Calculated properties

Task: estimate the r²SCAN result for MgAl2TiO6 [No. 146] (uniaxial strain ε = -3.6% along [0001]).
Answer: min. optical phonon freq. at Γ (imag. as negative) 263.4 1/cm

Task: estimate the r²SCAN result for Ti4Si2CN [No. 164].
Answer: min. optical phonon freq. at Γ (imag. as negative) 122.8 1/cm